DFT results

the reaction RuO(cod)* → RuO* + cod* on Ru(0001), cod: 1,5-cyclooctadiene
functional: optB88-vdW//rev-vdW-DF2
remark: the same calculation in rev-vdW-DF2 missed its lab check; the saddle has no imaginary mode on a rigid slab; DFT didn't follow the whole path
activation barrier from the adsorbed reactant: 1.56 eV

the reaction Rh(chd)* → Rh(cyclo[CH2CHCHCHCHCH])* + H* on Rh(211), chd: 1,3-cyclohexadiene
functional: RPBE//rev-vdW-DF2
activation barrier from the adsorbed reactant: 0.42 eV

elementary step HI* + * → H* + I* on Mo(110) with 6.2 I/nm² pre-adsorbed, 1.12 nm² cell
functional: r²SCAN+rVV10//rev-vdW-DF2
remark: the same calculation in rev-vdW-DF2 missed its lab check on clean surfaces' barriers
activation barrier from the adsorbed reactant: 0.13 eV
reverse activation barrier from the separately adsorbed products: 2.46 eV